- orthorhombic AlGaN2 [Pmmn]: PBEsol average volume per atom 8.8 A^3/atom
- Be2Zn2SeS3 [C2]: PET-OMAD-S (machine-learned potential) average volume per atom 17.2 A^3/atom
- rhombohedral Ga3GdO6 [R3]: HSE06 average volume per atom 10.7 A^3/atom
- hexagonal Ru3Ta [P63/mmc]: r2SCAN average volume per atom 14.5 A^3/atom